Calculated properties

When the (100) surface of BeZnS2 [Pna21] (12.4 Å film) is calculated with SCAN+rVV10, the electron affinity is 2.87 eV.